First-principles data

Q: What does r2SCAN+rVV10 give for TlBiS2 (R-3m)?
A: The density is 7.41 g/cm3, the energy relative to competing phases is -23 meV atom⁻¹ and the cohesive energy is 3.26 eV atom⁻¹.

Task: estimate the r2SCAN result for the Nb-W compound NbW₃ (Fm3̄m).
Answer: density 16.40 g/cm3, energy relative to competing phases -7 meV atom⁻¹, cohesive energy 7.65 eV atom⁻¹ and electronic density of states at the Fermi level N(E_F) 0.42 per eV per atom

Task: estimate the r2SCAN+rVV10 result for ordered In₀.₅Ga₀.₅S (R3m).
Answer: density 4.32 g/cm3, energy relative to competing phases 48 meV atom⁻¹ and cohesive energy 3.65 eV atom⁻¹

Q: What does PBEsol give for the platinum beryllium silicide Pt₂Be₂Si (P3̄m1)?
A: The density is 10.79 g/cm3 and the electronic density of states at the Fermi level N(E_F) is 0.31 per eV per atom.

Q: What does r2SCAN give for the sodium thallium selenide NaTlSe (P4/nmm)?
A: The density is 6.06 g/cm3, the energy relative to competing phases is 42 meV atom⁻¹ and the cohesive energy is 2.71 eV atom⁻¹.

Q: What does r2SCAN+rVV10 give for YPtBi (F-43m)?
A: The density is 11.01 g/cm3, the energy relative to competing phases is -161 meV atom⁻¹, the cohesive energy is 5.49 eV atom⁻¹ and the electronic density of states at the Fermi level N(E_F) is 0.01 per eV per atom.

Task: estimate the r2SCAN result for Rb₃BN₂ (R3̄c).
Answer: density 3.72 g/cm3, energy relative to competing phases 5 meV atom⁻¹ and cohesive energy 3.50 eV atom⁻¹

Q: What does r2SCAN give for the Sr-Tl compound SrTl₃ (Pm3̄m)?
A: The density is 9.62 g/cm3, the cohesive energy is 2.32 eV atom⁻¹ and the electronic density of states at the Fermi level N(E_F) is 0.577 per eV per atom.

Task: estimate the r2SCAN+rVV10 result for CsGeSbCl₆ (R3m).
Answer: density 2.80 g/cm3 and cohesive energy 3.05 eV atom⁻¹

Task: estimate the r2SCAN result for lanarkite (monobasic lead sulfate).
Answer: density 6.95 g/cm3, energy relative to competing phases -13 meV atom⁻¹ and cohesive energy 4.37 eV atom⁻¹
When Pb2O(SO4) (C2/m) is measured, the density is 6.92 g/cm³ (298 K).

Q: What does LDA give for dicobalt boride (I4/mcm)?
A: The density is 8.77 g/cm3 and the electronic density of states at the Fermi level N(E_F) is 1.02 per eV per atom.
In the lab, it shows a density of 8.05 g/cm³ (tetragonal).

Q: What does r2SCAN give for the rubidium gallium oxide RbGaO₂ (I4̄2d)?
A: The density is 4.76 g/cm3.

Task: estimate the r2SCAN+rVV10 result for CaLa₃ON₃ (R3m).
Answer: density 6.10 g/cm3, energy relative to competing phases 47 meV atom⁻¹ and cohesive energy 5.98 eV atom⁻¹

Q: What does r2SCAN+rVV10 give for the cesium silver bromide CsAgBr₂ (Cmcm)?
A: The density is 5.04 g/cm3, the energy relative to competing phases is -6 meV atom⁻¹ and the cohesive energy is 2.98 eV atom⁻¹.

Q: What does r2SCAN+rVV10 give for Bi₂S₂AtI (Pmm2)?
A: The density is 6.30 g/cm3 and the energy relative to competing phases is 42 meV atom⁻¹.

Task: estimate the r2SCAN result for silver tricyanomethanide (R3̄c).
Answer: density 3.04 g/cm3, energy relative to competing phases 530 meV atom⁻¹ and cohesive energy 5.44 eV atom⁻¹